Calculated properties

compound  symmetry  system  theory  remark  result
amorphous Si3N4 with 4.3 NH2 and 4.3 NH per nm²  -  reaction Ru(tmm)(CO)3 → Ru(tmm)(CO)2* + CO (Ru(tmm)(CO)3 = tricarbonyl(trimethylenemethane)ruthenium) at a full inhibitor layer of CF3COOH (bound by CF3COOH + NH2* → C2O2F3* + NH3; 3.4 per nm²), 1.16 nm² cell, gas at 10 Pa  transition-state theory on r2SCAN+rVV10  not checked against measurements; its edge-sharing tetrahedra may be unusually reactive; one patch of a glass that a learned potential made; the slab has a lower form; with estimated vibrations  log10 of the prefactor of the reaction from the adsorbed state in s⁻¹ at 250 °C 13.5; log10 of the rate constant from the adsorbed state in s⁻¹ at 250 °C -7.7
molybdenite (MoS₂)  P6₃/mmc  point defect Si_S  r2SCAN+rVV10 with HSE06 band edges  not converged with the cell's size; a charge may not be stable  (-1/0) defect level above the top of the valence band 0.28 eV; (-1/0) defect level below the bottom of the conduction band 1.20 eV
gaseous SiF(NH2)2  -  name: diamidofluorosilicon  binary-encounter-Bethe (BEB) theory on Hartree-Fock orbitals with an ωB97M-V threshold  not checked against measurements  peak total electron-impact ionisation cross-section 8.58 Å²; E(σ_max) for electron-impact ionization 83 eV
rhenium at the Σ7 (213̄0)[0001] symmetric tilt grain boundary in hcp ruthenium  -  optimal segregation site, A = 0.61 nm² per solute atom  DFT-r2SCAN  -  shortest Re-Ru distance from the solute 2.59 Å; net atomic charge of the Re solute (Bader) 0.31 e; Re solute Voronoi volume 14.3 Å3
Zr dopant on the Hf site at the 180° (100) domain wall in orthorhombic Pca2_1 HfO₂  -  tetragonal motif maintained across the boundary, polar layers not offset, defect with charge 0 at (0.5, 0, 0.5) in the paraelectric parent cell, 51 Å² of boundary per defect, boundary motion via O ions shifting inside their own cation tetrahedra  HSE06 on r2SCAN+rVV10 geometries  not checked against measurements; depends on the cell's width  activation energy for motion of an equal area of pristine domain wall 0.337 eV
nitrogen incorporated in place of oxygen in an amorphous oxide of In, Ga and Zn in the atomic ratio 10:1:1  -  O site, d(O–In) = 2.09, 2.15, 2.26, 2.42 Å in the pristine structure  DFT-r2SCAN  a learned potential made the glass; not checked against measurements, and a related check on crystals missed; a single hole may be bound too weakly; one site in one model; includes a lasting rearrangement of the glass  correlation energy U -0.07 eV
gas-phase DEA reaction PtBr(CO) + e⁻ → Pt(CO) + Br⁻  -  -  r2SCAN-D4//ωB97X-D3(BJ)  not checked against measurements; includes a large, rough spin-orbit shift  thermochemical threshold E_th(0 K) -0.64 eV
single Li interstitial in a-C:H with 36% H content  -  E_F = E_g/2 above the VBM  PBEsol on r2SCAN geometries  not checked against measurements; the glass is a bond-switching model; no lower charge was tried; charge or spin leaves the guest in some cells  minimum-energy charge state q 0.00 e
rutile TiO₂ supercell (16 formula units) containing 2 oxygen vacancies and 4 Al substituting for Ti  -  lowest-energy config. found, stress = 0, SG C2/m  DD-PBE0 on r2SCAN+rVV10 geometries  not checked against measurements  calculated energy gap 4.02 eV
clean (111) surface of copper  -  reaction Ru(dmbd)(CO)3 → Ru(dmbd)(CO)2* + CO* (Ru(dmbd)(CO)3 = tricarbonyl(2,3-dimethylbutadiene)ruthenium) at a full inhibitor layer of butylphosphonic acid (bound by BuPO3H2 → PC4H10O3* + ½ H2; 5.4 per nm²), less one molecule per cell,, supercell area of 1.48 nm²  rev-vdW-DF2//r2SCAN+rVV10  not checked against measurements; the inhibitors move aside, over an unknown barrier; the reference layer relaxed to a lower form  E(adsorbed products) − E(separated reactants) 1.67 eV
Ga-doped wurtzite Al₀.₆₇Sc₀.₃₃N with Ga on 16.7% of cation sites  -  (0001) film, -3% biaxial strain, Al₂₄Sc₁₆Ga₈N₄₈ SQS cell, homogeneous polarization switching via the h-BN-like structure  DFT (LDA)  the same calculation in r2SCAN+rVV10 missed its lab check; real films switch at far lower fields  intrinsic E_c from the steepest slope of the path (forward) 34.8 MV/cm; intrinsic coercive field from max. dE/dP along the path, backward switching 35.2 MV/cm
gas-phase abstraction Ir(EtCp)(cod) + OH → Ir(cyclo[C(CHCH3)CHCHCHCH])(cod) + H2O  -  cod: 1,5-cyclooctadiene  r2SCAN-D4//ωB97X-D3(BJ)  the same calculation in ωB97M-V missed its lab check on activation energies  enthalpic barrier at 298 K from infinitely separated reactants along the doublet reaction path -48.2 kJ/mol